r2SCAN run on Rb4Mg2PbSn (Amm2) finished: me* = 0.14 m0
r2SCAN+rVV10 run on Rh(NH3)3Cl3 (P2_1/m) finished: me* = 2.40 m0
r2SCAN+rVV10 run on K2NpBr2Cl4 (C2/m) finished: me* = 11.00 m0
r2SCAN+U run on Sr4Fe4O11 (Pnnm) finished: me* = 1.00 m0
r2SCAN+U+rVV10 run on RbCoVCl6 (C2) finished: me* = 12.00 m0
r2SCAN run on SrSnO3 (R-3) finished: me* = 0.38 m0
r2SCAN+rVV10 run on CsCu3TiSe4 (P2_1/m) finished: me* = 3.10 m0
r2SCAN+rVV10 run on Y2O2IBr (P4mm) finished: me* = 1.90 m0
r2SCAN run on In6MoO12 (R-3) finished: me* = 4.60 m0
r2SCAN+rVV10 run on C12H22O6Zn (P-1) finished: me* = 4.10 m0
r2SCAN+U run on K2NaCrF6 (Fm-3m) finished: me* = 3.60 m0
r2SCAN+U run on Sr5FeTi4O15 (C2/m) finished: me* = 8.50 m0
r2SCAN+rVV10 run on C9H6FeO8 (P-1) finished: me* = 42.00 m0
r2SCAN+rVV10 run on C11H20N2O4 (P-1) finished: me* = 1.20 m0
r2SCAN+U run on Ba2MnHfO6 (Fm-3m) finished: me* = 2.70 m0
r2SCAN run on Ba2YAlO5 (P2_1/c) finished: me* = 0.64 m0